Computed values

We ran DFT-LDA on Al1 C1 Ti2 Y1 (P4/mmm) and found that its energy of formation is -0.44 eV per atom.
When Ge5 Sn3 (Cm) (+3% biaxial strain in the (001) plane) is calculated with rSCAN, the density of states within about 0.2 eV of the Fermi level is 0.053 states/eV per atom.
We ran vdW-DF3-opt2 on Cu1 P1 S1 (Pnma) and found that its density of states within about 0.4 eV of the Fermi level is 0.102 states/eV per atom.
When HgZnS2 (Pmc21) is calculated with r2SCAN meta-GGA (remark: without LO-TO splitting), the top optical phonon is 323 cm⁻¹.
When As1 Ni1 Te1 (Pmn2₁) is calculated with DFT (PBEsol), the volume is 18.9 Å³ per atom.
We ran mBEEF on Nb1 V1 W2 (Fm3̄m) and found that its volume is 15.3 Å³ per atom.
When scheelite-type ZrGeO₄ is calculated with HSE06 hybrid DFT, the computed band gap is 5.78 eV.
When Rb1 S2 Y1 (P6₃/mmc) (+2.25% biaxial strain in the (10-10) plane, other dimensions held) is calculated with r2SCAN meta-GGA (remark: without LO-TO splitting), the top optical phonon is 303 cm⁻¹.
When Al8 Ni3 Pt1 (Pm3̄m) is calculated with HISS, the density of states within about 0.4 eV of the Fermi level is 0.328 states/eV per atom and the energy of mixing from PtAl2 and NiAl2 in the Fm-3m structure is 4.417 meV/atom.
We ran HSE06+D3 on Bi1 Br1 Se1 (P2₁/m) and found that its computed band gap is 1.84 eV. In the lab, Bi1 Br1 Se1 (Pnma) shows an optical gap of 1.5 eV (light polarised E parallel to c).
We ran DFT (PBEsol) on Nb1 Sc1 V4 (F4̄3m) (remark: doubtful: the cell is unstable against strain in DFT) and found that its elastic constant C11 is 115.2 GPa, its elastic constant C12 is 172.5 GPa and its elastic constant C44 is 10.14 GPa.
When As3 B2 Ga2 Sb1 (R3m) is calculated with r2SCAN meta-GGA, the elastic Debye temperature is 420.7 K.